Calculated properties

Pb on the Ga site (Pb_Ga) in ordered GaAs0.75Sb0.25 (space group #121) (substitution level 1/20) was studied in r2SCAN+SOC (remark: doubtful: it includes the strain energy of another functional's geometry), where its substitution energy equals 1.82 eV.